formula & symmetry & case & theory & remark & result \\
\hline
amorphous Ga$_{2}$O$_{3}$ & - & O atom (bonded to 3 Ga at 1.85 to 1.90 Å), quenched sample no. 8, free of defects & LAK on r2SCAN geometries & such values missed their lab check; a learned potential made the glass & nuclear quadrupole coupling constant C_Q of ¹⁷O 5.60 MHz \\
clean Cu(110) & - & band of the antisymmetric Si-C stretch of CH3 bonded to Si (mixed with the rock of CH3 bonded to Si; one mode per cell) at the reacting site after the step SiMe3(NMe2) → SiMe3* + NMe2*, simulation cell of 1.1 nm² & r2SCAN+rVV10 & not checked against measurements; the product may have lower forms & IR intensity per cell with the field normal to the surface 0.6 km/mol \\
neutral Os atom interacting with a neutral Ir atom in vacuum & - & lowest-energy electronic state found & scalar-relativistic r2SCAN & - & energy of the HOMO with the atoms 0.45 Å apart -3.46 eV; energy of the HOMO with the atoms 0.5 Å apart -4.06 eV; energy of the HOMO with the atoms 0.6 Å apart -4.34 eV; energy of the HOMO with the atoms 0.7 Å apart -4.55 eV; energy of the HOMO with the atoms 0.8 Å apart -5.05 eV; energy of the HOMO with the atoms 0.9 Å apart -5.29 eV \\
amorphous In-Zn oxide (In:Zn = 5:1) & - & O atom (bonded to 3 In and 1 Zn; 3.47 Å from the defect) at an O vacancy (charge 0; the missing O was bonded to 2 In and 1 Zn; nearest metals Zn at 1.7 Å, In at 2.1 Å, In at 2.5 Å, Zn at 2.7 Å and In at 3.0 Å) & DFT (r2SCAN) & not checked against measurements; a learned potential made the glass; it may ionize in a larger cell; with the core hole its sign may differ & initial-state contribution to the O 1s binding energy shift from the average over O atoms in the defect-free film 0.36 eV; O 1s BE shift (initial state only, same atom, defective minus pristine) 0.05 eV \\
TiO$_{2}$ (anatase, 24 f.u.) with 2 of the Ti sites occupied by Ga and 1 of the O sites vacant & - & lowest in energy of the arrangements tried, relaxed to σ$_{ij}$ = 0, P2/m space group, ideal anatase frame with a ≤ b, one domain, fixed-strain response at 0 K & DFT (PBEsol) & the same calculation in r2SCAN+rVV10 missed its lab check; its symmetry isn't settled & ⟨ε$_{s}$⟩ 44.2; ε$_{s}$ along a 47.4; b-axis static k value 59.1; total (ionic + electronic) dielectric constant in the c direction 26.2 \\
Ta2N & P-31m & Ge on N's site, the lowest of the inequivalent sites & PBEsol on r2SCAN geometries & not checked against measurements & Ge impurity formation energy, referenced to bulk Ge and N$_{2}$ 6.26 eV \\
a-Ga-Zn-O (cation ratio Ga:Zn = 1:1) & - & O atom (neighbours Ga at 1.83 Å (which has 4 O), Zn at 1.94 Å (4 O), Zn at 2.01 Å (5 O); 1.5 Å from the defect) at an O vacancy (charge +2; the missing O was bonded to 4 Zn; nearest metals Zn at 1.8 Å, Zn at 2.1 Å, Zn at 2.4 Å, Zn at 2.5 Å and Ga at 3.0 Å) & DFT (r2SCAN) & such values missed their lab check; a learned potential made the glass & nuclear quadrupole coupling constant C_Q of ¹⁷O 5.31 MHz; quadrupolar asymmetry parameter η$_{Q}$ 0.56 \\
aqueous cleavage of the Si-O bond of Si-OH at a corner of the cage Si4O6, whose other corners bear H (a cluster model of SiO2) by OH⁻ & - & associative alternative to the lowest reaction path identified, at 1 M etchant with 3 more explicit waters & ωB97M-V/C-PCM//B3LYP-D4 & this method missed its lab check & Δ‡G at 25 °C (greatest increase from the reactants or any preceding local minimum) 64.1 kJ mol⁻¹ \\
gas-phase dissociative electron attachment e⁻ + Ir(iPr-amd)(C2H4) → Ir(C2H4)⁻ + iPr-amd & - & iPr-amd: N,N'-diisopropylacetamidinato & r2SCAN-D4//ωB97X-D3(BJ) & not checked against measurements; a ground state's spin is unsure & 0 K thermochemical limit for the reaction 2.94 eV \\
HfZrO$_{4}$ & Pc & Al–H complex (Al$_{Zr}$–H$_{i}$), spin-polarized, total moment 0 μB at charge state 0 and 1 μB at charge state -1 & DD-r2SCAN & one charge is never the lowest (negative U); from an extrapolated curve; such barriers missed their lab check, and real ones can be far lower & classical e⁻ capture barrier (CCD curve crossing, q$_{initial}$ = 0) 0.05 eV; activation barrier for capture of an electron at charge 0, Marcus model 0.06 eV \\
non-crystalline In–Ga–Zn oxide with [In]:[Ga]:[Zn] = 5:1:6 & - & O atom (bonded to 2 In and 2 Zn; to 2 In and 1 Zn without the defect; 2.79 Å from the defect) at an O vacancy (charge 0; the missing O was bonded to 2 In and 2 Zn; nearest metals In at 1.7 Å, Zn at 1.7 Å, In at 2.4 Å, Zn at 2.7 Å and Zn at 3.1 Å) & LAK on r2SCAN geometries & such values missed their lab check; a learned potential made the glass & nuclear quadrupole coupling constant C_Q of ¹⁷O 4.00 MHz \\
product complex of the gas-phase ligand exchange Rh(C2H4)2(acac) + Si2H6 → RhH(C2H4)2 + CH3C(O)CHC(CH3)OSiH2SiH3 & - & singlet; acac: acetylacetonate & ωB97X-D3(BJ) & - & separation of the silicon and oxygen atoms between which the reaction forms a bond 1.76 angstrom; Mayer bond order of the Si–O bond formed in the reaction 1.60 \\
clean Ru(0001) & - & one impact of a neutral 25 eV F atom, at normal incidence, lateral offsets 0.77 Å from Ru at the top and 1.30 Å from Ru 2.0 Å down from the top, surface at 0 K, at F$_{max}$ on the projectile & r2SCAN+rVV10 on r2SCAN geometries & not checked against measurements; one trajectory, not a mean & potential energy referenced to the undisturbed surface and a distant projectile 13.78 eV \\
amorphous In-Ga-Zn oxide (In:Ga:Zn = 5:1:3) & - & Ga atom (neighbours O at 1.88, 1.93, 1.97, 2.00, 2.02 and 2.22 Å; nearest metal Ga at 2.96 Å), defect-free, quenched sample 6 & LAK ΔSCF on r2SCAN geometries & not checked against measurements; a learned potential made the glass & Ga 2p chemical shift in binding energy, referenced to the average of all Ga sites in the defect-free film -0.17 eV \\
Ru$_{2}$Al$_{3}$ & I4/mmm & Mo diffusion by exchange with a vacancy, at an Al lattice site with a paired Al vacancy, rich limits bounded by the pure elements or by spontaneously forming vacancies, no competing compounds included & RPBE on r2SCAN geometries & the same calculation in r2SCAN missed its lab check; diffusion in real samples may be far faster & E$_{a}$ for diffusion, equilibrium c$_{v}$, Ru-rich 2.51 eV; E$_{a}$ for diffusion, equilibrium c$_{v}$, Al-rich 3.63 eV \\
clean, distorted cubic TaN(100) surface & - & N atom (bonded to 2 C and Hf) of intact adsorbed Hf(NEtMe)4, adsorbed at an areal density of 0.65/nm² & r2SCAN on r2SCAN+rVV10 geometries & the thin slab distorts; the surface is metastable, as it has a lower form & Q$_{Bader}$ of N (ground state) -1.31 e \\